First-principles data

- a-InZnO (In:Zn = 1:1), O atom (neighbours Zn at 1.93 Å (which has 4 O), Zn at 1.97 Å (3 O), In at 2.18 Å (5 O), In at 2.34 Å (5 O); 2.77 Å from the defect) at an O vacancy (charge 0; the missing O was bonded to 2 In and 1 Zn; nearest metals Zn at 1.7 Å, In at 1.7 Å, In at 2.1 Å, In at 3.2 Å and In at 3.4 Å): LAK on r²SCAN geometries (remark: such values missed their lab check; a learned potential made the glass) ¹⁷O quadrupolar coupling constant C_Q 2.38 MHz, EFG asymmetry parameter η 0.43
- CHCHCHCHCH* → CHCHCH* + C2H2* on Ni/Si-terminated NiSi(111): rev-vdW-DF2 (remark: this method missed its lab check) E_a from the adsorbed reactant 0.89 eV
- free pair of neutral helium and germanium atoms, zero of energy at infinitely separated atoms, lowest electronic state obtained: scalar-relativistic ωB97M-V (remark: not checked against measurements) interatomic potential at 0.07 Å 7812.7 eV, interatomic potential at 0.1 Å 4583.1 eV, interatomic potential at 0.125 Å 3201.8 eV, interatomic potential at 0.15 Å 2336.5 eV, interatomic potential at 0.2 Å 1340.4 eV, interatomic potential at 0.25 Å 824.1 eV
- GaN, Co in an interstitial position (Co_i), charge +2, spin 3/2, about C3v symmetry, nucleus: Ga with 4 N at 1.94 to 1.98 Å, 3.82 Å from the atom with the most spin, mean of 3 alike: PBEsol on HSE06 geometries (remark: the isotropic part lacks core polarization) gallium-69 contact hyperfine constant -1.08 MHz, ⁶⁹Ga anisotropic hyperfine parameter b (A∥ = a + 2b) 0.56 MHz
- amorphous InGaZnO4, Zn atom (bonded to 4 O; 2.51 Å from the defect) at interstitial H (charge +1; as a hydroxyl; nearest metals Ga at 2.5 Å, Zn at 2.5 Å, Zn at 2.5 Å, Zn at 2.6 Å and Ga at 3.0 Å): LAK on r²SCAN geometries (remark: such values missed their lab check; a learned potential made the glass) ⁶⁷Zn NQCC (C_Q) 23.2 MHz
- SnH3Cl → SnH3 + Cl (gas phase): ωB97M-V//ωB97X-D3(BJ) (remark: not checked against measurements) BDE at 0 K 3.96 eV
- surface obtained by adding 8.4 F atoms per nm² to the bare (100) face of TiN, recoil ejection of F from the surface, outward normal impulse on an outermost fluorine atom bound to 1 surface titanium atom, 0.71 nm² simulation cell at 0 K: r²SCAN molecular dynamics (remark: not checked against measurements; from the kinematics of one elastic head-on hit from behind, so not a sputtering threshold) kinematic minimum of the He ion energy for producing the threshold recoil 11.0 eV, kinematic minimum of the Ne ion energy for producing the threshold recoil 6.33 eV, kinematic minimum of the Ar ion energy for producing the threshold recoil 7.24 eV, kinematic minimum of the Kr ion energy for producing the threshold recoil 10.5 eV, kinematic minimum of the Xe ion energy for producing the threshold recoil 14.3 eV, minimum incident electron energy to transfer the threshold recoil energy 52.1 keV
- Mo monomer on Cu(111) with a quarter of the first-layer atoms replaced by Ni: DFT (PBEsol) (remark: the same calculation in r2SCAN+rVV10 missed its lab check on metal adatoms; the added element's arrangement is assumed) adsorption energy relative to the free atom (negative = bound) -3.395 eV
- SiH(NMe2)3 adsorbed on bare Ge(100), with buckled dimers (p(2×2)), coverage 0.78 per nm², intact: r²SCAN+rVV10 total Bader charge summed over the adsorbate atoms, net of nuclear charge 0.18 e, change in vacuum level on adsorption -1.74 eV
- amorphous 5:1:3 indium-gallium-zinc oxide, Ga atom (bonded to 5 O; 2.50 Å from the defect) at an O vacancy (charge +2; the missing O was bonded to 3 In and 1 Ga; nearest metals In at 2.3 Å, In at 2.3 Å, Ga at 2.5 Å, In at 2.6 Å and In at 3.4 Å): LAK on r²SCAN geometries (remark: such values missed their lab check; a learned potential made the glass) ⁷¹Ga NMR quadrupolar coupling parameter C_Q 18.6 MHz
- La4MgIr (F-43m), r2SCAN structure: LAK + Boltzmann transport with a constant mean free path (remark: not checked against measurements) transverse orbital magnetoresistance ratio averaged over three axes for field times mean free path of 100 T nm 3.5 %, transverse orbital magnetoresistance ratio averaged over three axes for field times mean free path of 1000 T nm 94 %, longitudinal orbital magnetoresistance Δρ/ρ at Bℓ = 100 T nm, averaged over three axes 1.4 %, longitudinal orbital magnetoresistance Δρ/ρ at Bℓ = 1000 T nm, averaged over three axes 17 %
- aqueous-phase reaction between H2O and Si(GeH3)(SiH3)2(SiH2OH) forming SiH2(OH)2 and SiH(GeH3)(SiH3)2, 1 mol dm⁻³ in pure water, undissociated forms, no explicit solvent: LC-ωPBE-D3(BJ)/SMD//B3LYP-D4 (remark: checked against only a few measurements) Gibbs free energy of reaction at 25 °C -87.3 kJ mol⁻¹
- tetragonal (P42/nmc) Hf0.5Zr0.5O2 with Er on 6.25% of the cation sites and compensating vacancies on 1.56% of the O sites, stress-free, one quasi-random Hf15Zr15Er2O63 cell: DFT (r2SCAN) (remark: the same calculation in r2SCAN+rVV10 missed its lab check) ΔE vs. Pca2_1 25.6 meV per formula unit
- wurtzite AlN alloyed with In at 33.3% of the cation sites, film orientation (0001), -3% biaxial strain, single quasi-random Al32In16N48 supercell, lowest unconstrained path located for switching 48 formula units: HSE06 on r²SCAN+rVV10 geometries calculated band gap (at the transition state) 2.81 eV
- reaction Ir(acac)3(g) + 3/2 BH3(g) → Ir(s) + 3/2 BH2OC(CH3)(CHC(CH3)(O))(g) + 3/2 Hacac(g), Hacac: acetylacetone (enol), acac: acetylacetonate: ωB97M(2) with measured sublimation enthalpies (remark: the same calculation in ωB97M-V missed its lab check) heat of reaction at 298 K (ΔH) -2.98 eV
- one Li atom on defect-free freestanding single-layer GaSe: rev-vdW-DF2 on r²SCAN+rVV10 geometries (remark: the same calculation in r2SCAN+rVV10 missed its lab check; may not be converged) depth of the deepest binding site below the free-atom energy (positive if bound) 1.21 eV, saddle-point energy for permeation relative to the free atom -0.09 eV
- Mo monomer on Ta(110) with a quarter of the first-layer atoms replaced by Pd: transition-state theory on r²SCAN+rVV10 (remark: not checked against measurements; the added element's arrangement is assumed) hop frequency per pathway in the easiest direction at 25 °C 1.5e-07 s⁻¹, hop frequency per pathway in the easiest direction at 100 °C 0.0013 s⁻¹, hop frequency per pathway in the easiest direction at 250 °C 40 s⁻¹, hop frequency per pathway in the easiest direction at 400 °C 12000 s⁻¹
- Sn-O scission by HF(aq) in Sn(OH)3-OSn(OH)2CH3 (Sn-oxo resist cluster model), 1 M etchant, 3 more waters treated explicitly, bond from the metal to the incoming group forms first: ωB97M-V/SMD//B3LYP-D4 (remark: this method missed its lab check; rough, as its top isn't a saddle; the metal has fewer neighbors than in many solids, so may react far more easily than its film; the metal may hold too few waters; ωB97M-V's barriers on metals are below measured ones; forms with a further bridge, which can be much lower, were left out) ΔG‡ at 25 °C (maximum rise in G from the reactants or any prior minimum) 38.1 kJ mol⁻¹, lg(k/s⁻¹) per bond from Eyring theory at 25 °C and c(etchant) = 1 mol/L 6.1
- TMS-functionalized α-cristobalite SiO2(101) with 2.4 O-TMS and 2.4 OH per nm², Hf atom (bonded to 4 F, and to O of the surface) of intact adsorbed HfF4, adsorbed at an areal density of 0.61/nm²: HSE06 ΔSCF on r²SCAN+rVV10 geometries (remark: its lab check passed, but had no case like this; one of several forms of this termination; its calibration, in a metal, may not carry over; less sure for a transition metal in a compound) hafnium 4f7/2 ionisation energy referred to the adsorbate-free surface's vacuum level after calibration against a single measured line 23.10 eV
- gaseous SnEt3, name: triethyltin: ωB97X-D3(BJ) center-to-ligand Sn-C separation 2.167 Å, smallest carbon–tin–carbon angle 106 °, max. bond angle C-Sn-C 108 °
- single Ag atom adsorbed on a free-standing 1H-MoS2 monolayer containing one substitutional Nb at one Mo site, as adsorbed: r²SCAN+rVV10 (remark: this method missed its lab check) magnitude of z relative to the sheet midplane 3.23 Å
- cleavage of the Ga–N bond by HCl in water for the Ga(OH)2(H2O)-NHGa(OH)2(H2O) cluster model of GaN, 3 extra explicit H2O, [preassociated etchant] = 1 M, via initial coordination of the entering group to the metal: ωB97M-V/C-PCM//B3LYP-D4 (remark: this method missed its lab check; no saddle was found, so a constrained structure stands in for it; includes the metal's uptake of water; the metal may hold too few waters; forms with a further bridge, which can be much lower, were left out) relative Gibbs energy of TS1 (Ga-Cl formation, 25 °C, separated reactants taken as zero) -19.1 kJ mol⁻¹
- La-doped polar orthorhombic HfO2 (Pca2₁) with La on 12.5% of cation sites and charge-compensating vacancies on 3.12% of O sites, σ = 0, single SQS configuration, Hf28La4O62: r²SCAN+rVV10 (remark: not checked against measurements) polycrystalline bulk modulus in the Hill approximation 202 GPa, Hill-averaged shear modulus 87 GPa
- hydroxylated (-111) surface of monoclinic HfO2 with 2.3 terminal OH/nm² and 2.3 bridging OH/nm², band of the skeletal bend at CH bonded to two C (mixed with the skeletal bend at C bonded to two C and N; the 3rd highest in wavenumber of 3 such; one mode per cell) at the reacting site after the step OH* + aniline → NHPh* + H2O, computational cell 1.3 nm² in area: r²SCAN+rVV10 (remark: such values missed their lab check in r2SCAN+rVV10; the product may have lower forms) vibrational frequency in the harmonic approximation 425 cm^-1, harmonic frequency with H replaced by D 381 cm^-1